First-principles data

compound & space group & case & functional & calculated bandgap [eV] & experimental value \\
\hline
Ge2SbBiSe5 & P3m1, #156 & - & DFT (PBE) & 0.17 & - \\
ZrNb3C4 & R-3m, #166 & -3% (0001) biaxial strain & DFT (PBE) & 0.00 & - \\
wurtzite BP & - & - & r2SCAN+D4 & 1.14 & BP (phase not stated): band gap 2.1 eV (approximate value) \\
Na2BiSbO6 & R3, #146 & -1% (0001) biaxial strain & HSE06@PBE & 3.06 & - \\
InGaSeTe & P-6m2 & at 4 GPa & r2SCAN+D4 & 0.30 & - \\
AgBiGe2P4 & I-4 & +1% biaxial strain in the (001) plane & DFT (PBE) & 0.00 & - \\
CaSiO3 & R-3c, #167 & - & HSE06@PBE & 5.66 & - \\
Sn2Si4C5Ge & Pm, #6 & - & r2SCAN meta-GGA & 0.00 & - \\
SnGeSi2O8 & Immm, #71 & uniaxial [100] strain of -2% & DFT (PBEsol) & 2.59 & - \\
AlB5N6 & Cm & at 4 GPa & r2SCAN meta-GGA & 5.19 & - \\
SnGeSi & Imm2, #44 & -1.6% (100) biaxial strain & DFT (PBEsol) & 0.00 & - \\
InGaAl2S6 & R3, #146 & - & DFT (PBE) & 1.29 & - \\